Computed values

gaseous SiMe3(NHtBu)⁺, doublet, cation of: (tert-butylamino)trimethylsilane by ωB97X-D3(BJ) → silicon–carbon distance (centre to ligand) 1.854 Å, distance between the silicon and nitrogen atoms 1.865 Å, smallest C–Si–C valence angle 113 °, ∠(C–Si–C)_max 115 °, θ_min(C–Si–N) 101 °, largest C–Si–N bond angle 107 °
SiMe3(OH) adsorbed on amorphous HfO2 with 6.7 OH per nm², coverage 0.84 per nm², intact by HSE06-D3//r²SCAN+rVV10 (remark: not checked against measurements; one small patch, and a learned potential made the glass) → adsorption energy (negative if bound) -1.40 eV
HfN [Fm-3m], platinum diffusion via vacancies, on Hf's site, paired with a vacancy of Hf by r2SCAN meta-GGA → Bader charge on Pt at the saddle point -0.29 e, magnetic moment of Pt at the transition state 0.0 μB, saddle-point relaxation volume 8.0 Å^3, minimum Pt-N distance at the transition state 2.05 Å, minimum Pt-Hf distance at the transition state 2.60 Å
elementary step CCHCHCHO* + * → CCHCHCO* + H* on W(110) by RPBE//rev-vdW-DF2 (remark: not checked against measurements) → energy change of the surface reaction, each species adsorbed on its own -0.66 eV